sodium silver fluoride NaAgF3 in Pnma; r²SCAN; maximum on-site magnetic moment 0.51 Bohr magnetons; saturation magnetization 0.00 T; energy change from FM to the most stable non-FM ordering -43 meV per magnetic atom
Ca2PN3 in Cmce; r²SCAN; average volume per atom 12.5 Å^3/atom
lithium gallium silicide Li7GaSi2 in R3m; r²SCAN; ΔE_f -0.23 eV atom⁻¹
thallium lutetium zirconium sulfide TlLuZr3S8 in Cm; r²SCAN+rVV10; density 4.87 g/cc; energy relative to competing phases 23 meV per atom; E_coh per atom 5.55 eV atom⁻¹
rubidium aluminum arsenide Rb3AlAs2 in Ibam; HSE; computed bandgap energy 1.03 eV
sodium uranium phosphide Na15U2P3 in P-3m1; r²SCAN; density 2.13 g/cc; energy relative to competing phases 61 meV per atom; E_coh per atom 2.16 eV atom⁻¹; total density of states (TDOS) at E_F 0.54 per eV per atom
zirconium chromium phosphide ZrCr4P2 in P42/mnm, double counting: fixed, kelvin: 600; PBEsol+DMFT at 600 K with a fixed double counting, paramagnetic; DMFT-calculated electronic gap of the paramagnet 0.0 eV; m*/m_DFT from DMFT 1.5; linear specific-heat coefficient γ (DMFT, per f.u.) 18.5 mJ/(mol K²); maximum persistent local magnetic moment along one axis in the paramagnetic state (DMFT) 0.4 Bohr magnetons; largest single-axis instantaneous local moment from dynamical mean-field theory 2.07 Bohr magnetons
Li2Co2(SO4)3 in C2; r²SCAN+U; density 2.80 g/cc; energy relative to competing phases 48 meV per atom